Calculated properties

With DFT-PBEsol, we obtain for Sr2ScCuO6 (Fm-3m) a volume of 11.9 Å³ per atom. Calculations on Al substituting for Si (site 5 of 8) in GeSi4C2 (Cm) (1 in 24) with DFT-PBEsol yield a density of states within about 0.4 eV of the Fermi level of 0.236 states/eV per atom. With HSE06+D3, we obtain for a sheet of Y2CI2 (R-3m) (2 layers) a cleavage energy of 0.19 J/m². With DFT (r2SCAN), we obtain for orthorhombic Ca3Cu2O5 (Immm, No. 71) a volume of 12.1 Å³ per atom.